α-quartz SiO2 (space group P3221), Hf on Si's site next to interstitial K, charge +1, atom: K with 8 O at 2.42 to 2.98 Å and 3 Si at 2.96 to 3.09 Å, part of the defect by r²SCAN ΔSCF (remark: such values missed their lab check, which had only other elements) → core-level K 2p binding-energy shift (relative to interstitial K at charge +1) -0.11 eV, initial-state part of the K 2p shift (relative to interstitial K at charge +1) -0.10 eV, final-state (screening) part of the K 2p shift (relative to interstitial K at charge +1) -0.01 eV